First-principles data

| Crystal | Symmetry | System | Method | Net magnetic moment [μB per atom] |
|---|---|---|---|---|
| hexagonal MoVS₄ | P-6m2 | +2% (0001) biaxial strain | DFT (LDA) | 0.09 |